At the DFT (PBEsol) level, ScTaMo4 (F-43m) shows an atomic volume of 17.1 Å3/atom.

According to DFT (PBEsol), Pb5SeTe4 (C2/m) (+3% biaxial strain in the (010) plane, other dimensions held) (remark: without LO-TO splitting) has a highest phonon wavenumber at q = 0 (without LO–TO splitting) of 107 cm⁻¹.

According to PBEsol+DMFT, MnCuSe2 (P-4m2) has a maximum dynamically screened moment of a d shell in the paramagnetic state of 4.244 Bohr magnetons and a largest instantaneous d-shell moment m_inst of 4.355 Bohr magnetons.

According to r2SCAN meta-GGA, Pb2Hg4Se3S3 (P1) (+1% biaxial strain in the (001) plane) has an a-axis length of 6.896 Å, a lattice parameter b of 7.072 Å, a c of 8.049 Å, a volumetric mass density of 7.202 g cm⁻³, an average nearest-neighbor distance of 2.612 Å and a minimum first-shell distance around S of 2.542 Å.

At the PET-OMat-S (machine-learned potential) level, TiRu2PtAl2 (Cmmm) shows a K_0 of 203 GPa.

According to AM05, Zr5MoN6 (P-6m2) has an atomic volume of 11.4 Å3/atom.

According to DFT-LDA, ordered Sn0.25Si0.75 (Cmcm) (-3% (001) biaxial strain) has a near-Fermi-level density of states (DOS, window half-width ≈ 0.2 eV) of 0.084 states/eV per atom, a strain energy of 19.69 meV atom⁻¹ and a mean in-plane stress (negative in compression) of -4.788 GPa.

According to MS2, Sc2C (R-3m) (lattice fixed to that of Y2C) has a near-Fermi-level density of states (DOS, window half-width ≈ 0.2 eV) of 1.032 states/eV per atom and a mean Fermi velocity ⟨v_F⟩ of 1.872 10⁵ m/s.

At the HSE06+BSE level, SrZnSi2N4 (I-4) (lattice fixed to that of CaZnSi2N4) shows a real part of the complex refractive index at 589 nm with excitonic effects of 2.352.

According to TM, NbPt2Al3 (P4/mmm) has a near-Fermi-level density of states (DOS, window half-width ≈ 0.2 eV) of 0.426 states/eV per atom.

According to r2SCAN meta-GGA, Mg6Se5S (P-62m) has an atomic volume of 20.1 Å3/atom.

According to PBEsol+DMFT, LaFeIrSi2 (I-4m2) has a maximum dynamically screened moment of a d shell in the paramagnetic state of 0.284 Bohr magnetons, a largest instantaneous d-shell moment m_inst of 1.728 Bohr magnetons and a mass enhancement factor of 1.232.